[DFT (r2SCAN)] CsYHgSe3 (Cmcm), +2% (001) biaxial strain: average electron effective mass = 0.27 m_0
[EAM (force field)] Co3Pd2Ni3 (Pm), +2% (001) biaxial strain, out-of-plane dimension fixed: total energy per atom referenced to zero strain = 10.84 meV per atom, mean in-plane normal stress in the tension-positive convention = 6.748 GPa
[PET-OMAD-S (machine-learned potential)] TiSSe, 2D slab: enthalpy of formation = -1.24 eV per atom
[DFT (r2SCAN)] LiSc2Ga2 (P4/mbm), +1.2% (100) biaxial strain: mean atomic volume = 19.5 A^3/atom